Simulation summary

With RPBE on rescaled rev-vdW-DF2 geometries, we obtain for In in place of one Ru atom in the top plane of the Ru(10-11) surface (remark: the same calculation in rev-vdW-DF2 missed its lab check on pure metals) a substitution energy (In taken from gaseous InH3 minus 3/2 H2, Ru returned to solid Ru) of -3.00 eV and a segregation energy (from the like site 4.4 Å deep, negative if this site is favored) of -2.41 eV. Calculations on H in place of one Ru atom 2.2 Å below the Ru/Si-terminated CsCl-type RuSi(110) surface (H sits at the side of the vacancy, whose formation is included) with rev-vdW-DF2 (remark: this method missed its lab check on pure metals) yield a substitution energy (H taken from gaseous ½ H2, Ru returned to solid Ru) of 2.46 eV and a segregation energy (from the like site 4.2 Å deep, negative if this site is favored) of -0.29 eV. Calculations on La substituted at the Ta position in non-crystalline TaB2 (mean of the per-site values) with PBEsol on r2SCAN geometries (remark: not checked against measurements; a learned potential made the glass) yield a substitution energy (against bulk La and bulk Ta) of 2.84 eV. Calculations on Hf in place of one Si atom in the top plane of the Si-terminated C49-TiSi2(021) surface (axes a < c < b) with r2SCAN+rVV10 on rescaled rev-vdW-DF2 geometries (remark: the same calculation in rev-vdW-DF2 missed its lab check on pure metals; the real surface would probably be partly covered by its own adatoms; metastable, as the impurity lies lower away from the site) yield a substitution energy (Hf taken from solid Hf, Si returned to solid Si) of 0.98 eV and a segregation energy (from the like site 5.4 Å deep, negative if this site is favored) of -0.30 eV. Calculations on Zn substituted at the Ir position in non-crystalline Ir45Ta55 (mean of the per-site values) with PBEsol on r2SCAN geometries (remark: not checked against measurements; a learned potential made the glass; only 2 sites gave a value) yield a substitution energy (against bulk Zn and bulk Ir) of 0.78 eV. Calculations on a single F impurity on a subsurface Ni site 1.7 Å deep in ferromagnetic Ni(100) with BEEF-vdW on rescaled rev-vdW-DF2 geometries (remark: the same calculation in rev-vdW-DF2 missed its lab check on pure metals; metastable, as the impurity lies over 1 eV lower away from the site) yield a substitution energy (F taken from gaseous HF minus ½ H2, Ni returned to ferromagnetic solid Ni) of 2.92 eV and a segregation energy (from the like site 5.2 Å deep, negative if this site is favored) of 0.04 eV. With BEEF-vdW on rescaled rev-vdW-DF2 geometries, we obtain for a single As-for-Si substitution 3.8 Å under the mixed Co–Si termination of CoSi2(110) (remark: the same calculation in rev-vdW-DF2 missed its lab check on pure metals) a substitution energy (As taken from gaseous AsH3 minus 3/2 H2, Si returned to solid Si) of 0.13 eV. Calculations on Hf on one N site 4.8 Å below the N-terminated ε-TaN(10-11) surface (off-site relaxation of Hf) with rev-vdW-DF2 (remark: this method missed its lab check on pure metals; metastable, as a structure with a displaced host atom lies over 1 eV lower) yield a substitution energy (Hf taken from solid Hf, N returned to gaseous NH3 minus 3/2 H2) of 10.75 eV. Calculations on Ti in place of one Al atom in the top plane of the Al-terminated NiAl(100) surface with rev-vdW-DF2 (remark: this method missed its lab check on pure metals; the clean slab may be magnetic) yield a substitution energy (Ti taken from solid Ti, Al returned to solid Al) of 0.38 eV. Calculations on Au on Ni's site in amorphous Ni60Nb40 (mean over sites) with r2SCAN (remark: not checked against measurements; a learned potential made the glass; only 2 sites gave a value) yield a substitution energy (against bulk Au and bulk Ni) of 0.67 eV. With r2SCAN+rVV10 on rescaled rev-vdW-DF2 geometries, we obtain for Hf substituting for one Si atom at a depth of 5.4 Å in Sc-terminated ScSi(010) (unit-cell axes c < a < b) (remark: the same calculation in rev-vdW-DF2 missed its lab check on pure metals; run without spin, though it may be magnetic) a substitution energy (Hf taken from solid Hf, Si returned to solid Si) of 4.02 eV. With RPBE on rescaled rev-vdW-DF2 geometries, we obtain for Nb in place of one Si atom 1.9 Å below the Si-terminated PtSi(011) surface (axes b < a < c) (remark: the same calculation in rev-vdW-DF2 missed its lab check on pure metals) a substitution energy (Nb taken from solid Nb, Si returned to solid Si) of 1.71 eV and a segregation energy (from the like site 5.1 Å deep, negative if this site is favored) of -0.09 eV. Calculations on V substituted at the Ru position in non-crystalline Ru72B28 (mean of the per-site values) with RPBE on r2SCAN geometries (remark: not checked against measurements; a learned potential made the glass) yield a substitution energy (against bulk V and bulk Ru) of -1.10 eV. Calculations on Sb on W's site in amorphous W64B20N16 (mean over sites) with r2SCAN (remark: not checked against measurements; a learned potential made the glass) yield a substitution energy (against bulk Sb and bulk W) of 2.86 eV. Calculations on Rh substituting for one Co atom at a depth of 4.3 Å in Co/Si-terminated CoSi(100) with r2SCAN+rVV10 on rescaled rev-vdW-DF2 geometries (remark: the same calculation in rev-vdW-DF2 missed its lab check on pure metals; the slab may have a lower magnetic state; the clean slab may be magnetic) yield a substitution energy (Rh taken from solid Rh, Co returned to ferromagnetic solid Co) of -0.20 eV. Calculations on P substituted at the Hf position in non-crystalline Hf41Si11N48 (mean of the per-site values) with r2SCAN (remark: not checked against measurements; a learned potential made the glass) yield a substitution energy (against bulk P and bulk Hf) of 2.97 eV. Calculations on a single Nb-for-Ti substitution 5.1 Å under the mixed Si–Ti termination of TiSi(210) (b < c < a setting) with r2SCAN+rVV10 on rescaled rev-vdW-DF2 geometries (remark: the same calculation in rev-vdW-DF2 missed its lab check on pure metals) yield a substitution energy (Nb taken from solid Nb, Ti returned to solid Ti) of 0.21 eV. Calculations on Rh in place of one Zr atom 4.6 Å below the Si-terminated ZrSi2(021) surface (axes c < a < b) with rev-vdW-DF2 (remark: this method missed its lab check on pure metals) yield a substitution energy (Rh taken from solid Rh, Zr returned to solid Zr) of 2.45 eV. With BEEF-vdW on rescaled rev-vdW-DF2 geometries, we obtain for Nb in place of one Cu atom 4.1 Å below the Cu(111) surface (remark: the same calculation in rev-vdW-DF2 missed its lab check on pure metals) a substitution energy (Nb taken from solid Nb, Cu returned to solid Cu) of 1.24 eV. Calculations on substitutional H at a top-layer Al site of the Al-terminated Al3Ti(110) surface (H against the vacancy wall, formation of the vacancy counted) with r2SCAN+rVV10 on rescaled rev-vdW-DF2 geometries (remark: the same calculation in rev-vdW-DF2 missed its lab check on pure metals) yield a substitution energy (H taken from gaseous ½ H2, Al returned to solid Al) of 0.93 eV and a segregation energy (from the like site 5.4 Å deep, negative if this site is favored) of -1.39 eV. With RPBE on r2SCAN geometries, we obtain for Au substituted at the Zr position in non-crystalline Cu50Zr50 (mean of the per-site values) (remark: not checked against measurements; a learned potential made the glass; only 1 site gave a value) a substitution energy (against bulk Au and bulk Zr) of -0.40 eV. Calculations on In substituted at the Nb position in non-crystalline Ni60Nb40 (mean of the per-site values) with RPBE on r2SCAN geometries (remark: not checked against measurements; a learned potential made the glass; only 2 sites gave a value) yield a substitution energy (against bulk In and bulk Nb) of 0.32 eV. Calculations on Nb in place of one Ir atom 2.3 Å below the Al/Ir-terminated IrAl(110) surface with r2SCAN+rVV10 on rescaled rev-vdW-DF2 geometries (remark: the same calculation in rev-vdW-DF2 missed its lab check on pure metals) yield a substitution energy (Nb taken from solid Nb, Ir returned to solid Ir) of 1.69 eV and a segregation energy (from the like site 4.4 Å deep, negative if this site is favored) of -1.31 eV. Calculations on Sc-doped Pt(111) (one substitutional dopant, site 2.3 Å below the surface) with RPBE on rescaled rev-vdW-DF2 geometries (remark: the same calculation in rev-vdW-DF2 missed its lab check on pure metals) yield a substitution energy (Sc taken from solid Sc, Pt returned to solid Pt) of -4.49 eV and a segregation energy (from the like site 4.6 Å deep, negative if this site is favored) of -0.38 eV. Calculations on H-doped W(100) (one substitutional dopant, site 1.5 Å below the surface) (H against the vacancy wall, formation of the vacancy counted) with BEEF-vdW on rescaled rev-vdW-DF2 geometries (remark: the same calculation in rev-vdW-DF2 missed its lab check on pure metals; metastable, as a structure with a displaced host atom lies over 1 eV lower) yield a substitution energy (H taken from gaseous ½ H2, W returned to solid W) of 2.32 eV and a segregation energy (from the like site 4.6 Å deep, negative if this site is favored) of -1.33 eV. With rev-vdW-DF2, we obtain for H-doped Rh(110) (one substitutional dopant, site 5.2 Å below the surface) (H against the vacancy wall, formation of the vacancy counted) (remark: this method missed its lab check on pure metals) a substitution energy (H taken from gaseous ½ H2, Rh returned to solid Rh) of 1.63 eV. With r2SCAN+rVV10 on rescaled rev-vdW-DF2 geometries, we obtain for Ir in place of one Si atom 0.6 Å below the Ni-terminated δ-Ni2Si(100) surface (axes b < a < c) (remark: the same calculation in rev-vdW-DF2 missed its lab check on pure metals; the clean slab may be magnetic) a substitution energy (Ir taken from solid Ir, Si returned to solid Si) of 2.56 eV. With PBEsol on r2SCAN geometries, we obtain for Ag substituted at the Ta position in non-crystalline Ir45Ta55 (mean of the per-site values) (remark: not checked against measurements; a learned potential made the glass; only 2 sites gave a value) a substitution energy (against bulk Ag and bulk Ta) of 1.47 eV. Calculations on Hf substituting for one Si atom at a depth of 2.6 Å in Si/Ti-terminated Ti5Si3(0001) with r2SCAN+rVV10 on rescaled rev-vdW-DF2 geometries (remark: the same calculation in rev-vdW-DF2 missed its lab check on pure metals; the slab may have a lower magnetic state) yield a substitution energy (Hf taken from solid Hf, Si returned to solid Si) of 3.72 eV and a segregation energy (from the like site 5.1 Å deep, negative if this site is favored) of -0.36 eV. With RPBE on rescaled rev-vdW-DF2 geometries, we obtain for H substituted for one Ti atom 2.2 Å below the TiN(100) surface (H against the vacancy wall, formation of the vacancy counted) (remark: the same calculation in rev-vdW-DF2 missed its lab check on pure metals) a substitution energy (H taken from gaseous ½ H2, Ti returned to solid Ti) of 2.87 eV. With BEEF-vdW on rescaled rev-vdW-DF2 geometries, we obtain for Ta-doped Mo(111) (one substitutional dopant, site 2.5 Å below the surface) (remark: the same calculation in rev-vdW-DF2 missed its lab check on pure metals) a substitution energy (Ta taken from solid Ta, Mo returned to solid Mo) of -0.33 eV and a segregation energy (from the like site 5.2 Å deep, negative if this site is favored) of 0.05 eV. With RPBE on rescaled rev-vdW-DF2 geometries, we obtain for Sc substituting for one Ni atom at a depth of 4.0 Å in Ni/Si-terminated NiSi(111) (b < a < c setting) (remark: the same calculation in rev-vdW-DF2 missed its lab check on pure metals; metastable, as a structure with a displaced host atom lies lower) a substitution energy (Sc taken from solid Sc, Ni returned to ferromagnetic solid Ni) of 1.75 eV.